Task: estimate the WC result for KNaHgTe2 in I-4m2.
Answer: single-crystal elastic constant C13 13.36 GPa, single-crystal elastic constant C33 42.64 GPa, single-crystal elastic constant C44 3.52 GPa and Poisson's ratio from the Hill-averaged bulk and shear moduli 0.346

Q: What does PBEsol give for RuCrTa2 in P4/mmm?
A: The single-crystal elastic constant C13 is 161.7 GPa, the single-crystal elastic constant C33 is 465.4 GPa, the single-crystal elastic constant C44 is 80.66 GPa, the Poisson's ratio from the Hill-averaged bulk and shear moduli is 0.323, the vL (polycrystal) is 5.289 km/s and the speed of sound (shear waves, polycrystal) is 2.706 km/s.

Task: estimate the vdW-DF-cx result for BiInCl6 in P312.
Answer: single-crystal elastic constant C13 2.49 GPa, single-crystal elastic constant C33 13.47 GPa, single-crystal elastic constant C44 3.11 GPa and Poisson's ratio from the Hill-averaged bulk and shear moduli 0.303

Task: estimate the optPBE-vdW result for BSiPN4 in R3.
Answer: single-crystal elastic constant C13 103.2 GPa, single-crystal elastic constant C33 348.3 GPa, single-crystal elastic constant C44 35.42 GPa, Poisson's ratio from the Hill-averaged bulk and shear moduli 0.314, vL (polycrystal) 11.32 km/s and speed of sound (shear waves, polycrystal) 5.894 km/s

Q: What does PBEsol give for Hf2Y in R-3m?
A: The single-crystal elastic constant C13 is 41.29 GPa, the single-crystal elastic constant C33 is 147.3 GPa, the single-crystal elastic constant C44 is 36.09 GPa, the directionally averaged bare plasma frequency is 3.799 eV, the in-plane Drude plasma frequency is 3.955 eV and the (ρλ)_avg over directions is 11.88 10⁻¹⁶ Ω m².

Task: estimate the rev-vdW-DF2 result for AsSeCl in P3m1.
Answer: single-crystal elastic constant C13 13.74 GPa, single-crystal elastic constant C33 33.58 GPa, single-crystal elastic constant C44 11.97 GPa and Poisson's ratio from the Hill-averaged bulk and shear moduli 0.249

Task: estimate the HSE06 result for HfPt2Cu in I4/mmm.
Answer: single-crystal elastic constant C13 171.3 GPa, single-crystal elastic constant C33 319.6 GPa, single-crystal elastic constant C44 105.6 GPa, Poisson's ratio from the Hill-averaged bulk and shear moduli 0.321, vL (polycrystal) 4.378 km/s and speed of sound (shear waves, polycrystal) 2.250 km/s

Task: estimate the PBEsol result for Cu2BeCl4 in I-42m.
Answer: single-crystal elastic constant C13 31.28 GPa, single-crystal elastic constant C33 52.31 GPa, single-crystal elastic constant C44 21.23 GPa, speed of sound (shear waves, polycrystal) 2.006 km/s and elastic Debye temperature θD 248.9 K

Q: What does PBEsol give for Ta2CaO6 in P-31m?
A: The single-crystal elastic constant C13 is 59.19 GPa, the single-crystal elastic constant C33 is 106.4 GPa, the single-crystal elastic constant C44 is 42.88 GPa, the Poisson's ratio from the Hill-averaged bulk and shear moduli is 0.296, the vL (polycrystal) is 5.116 km/s and the speed of sound (shear waves, polycrystal) is 2.753 km/s.

Task: estimate the PBEsol result for Al2VTi in I4/mmm.
Answer: single-crystal elastic constant C13 106.1 GPa, single-crystal elastic constant C33 191.4 GPa, single-crystal elastic constant C44 129.4 GPa, directionally averaged bare plasma frequency 4.451 eV, in-plane Drude plasma frequency 4.325 eV and ħω_p,c 4.694 eV

Q: What does BLYP+D3(BJ)-ATM give for ZnLi2SiTe4 in I-42m?
A: The single-crystal elastic constant C13 is 27.90 GPa, the single-crystal elastic constant C33 is 48.50 GPa, the single-crystal elastic constant C44 is 13.78 GPa, the Poisson's ratio from the Hill-averaged bulk and shear moduli is 0.330, the vL (polycrystal) is 3.429 km/s and the speed of sound (shear waves, polycrystal) is 1.727 km/s.

Q: What does PBEsol give for SnCdMgS3 in P3m1?
A: The single-crystal elastic constant C13 is 55.42 GPa, the single-crystal elastic constant C33 is 114.6 GPa, the single-crystal elastic constant C44 is 37.77 GPa, the Poisson's ratio from the Hill-averaged bulk and shear moduli is 0.304, the vL (polycrystal) is 4.990 km/s and the speed of sound (shear waves, polycrystal) is 2.647 km/s.

Task: estimate the HSE06 result for Zn3CdS2Se2 in R3m.
Answer: single-crystal elastic constant C13 38.73 GPa, single-crystal elastic constant C33 123.3 GPa, single-crystal elastic constant C44 22.07 GPa, Poisson's ratio from the Hill-averaged bulk and shear moduli 0.317, vL (polycrystal) 4.502 km/s and speed of sound (shear waves, polycrystal) 2.332 km/s

Q: What does PBEsol give for MgCdZnSe3 in R3m?
A: The single-crystal elastic constant C13 is 37.47 GPa, the single-crystal elastic constant C33 is 92.65 GPa, the single-crystal elastic constant C44 is 14.17 GPa, the Poisson's ratio from the Hill-averaged bulk and shear moduli is 0.354, the vL (polycrystal) is 3.997 km/s and the speed of sound (shear waves, polycrystal) is 1.900 km/s.

Task: estimate the PBEsol result for RbN3 in P4/mmm.
Answer: single-crystal elastic constant C13 11.21 GPa, single-crystal elastic constant C33 71.08 GPa, single-crystal elastic constant C44 1.33 GPa and Poisson's ratio from the Hill-averaged bulk and shear moduli 0.365

Q: What does PBEsol give for SnPd2Au in P4/mmm?
A: The single-crystal elastic constant C13 is 155.1 GPa, the single-crystal elastic constant C33 is 196.1 GPa, the single-crystal elastic constant C44 is 53.07 GPa, the directionally averaged bare plasma frequency is 5.411 eV, the in-plane Drude plasma frequency is 5.265 eV and the ħω_p,c is 5.691 eV.